Within DFT (LDA), Cd6SeS3Te2 (C2) (+2.4% shear strain between [100] and [010]) is found to have a calculated band gap of 0.30 eV.